DFT results

TiNb2Ga (space group P42/mmc, #131), on the lattice of TiNb2Sn by HSE06 => calculated band-gap energy 0.00 eV
Sn3O2I2 (space group C2/m, #12) by r2SCAN+rVV10 => lowest ω_opt(Γ) (< 0 if imaginary) -174.0 1/cm